GaN (P63mc), (11-20) PSF, displacement vector 1/2[1-101] / r2SCAN / excess volume per unit fault area, ΔV/A 0.185 Å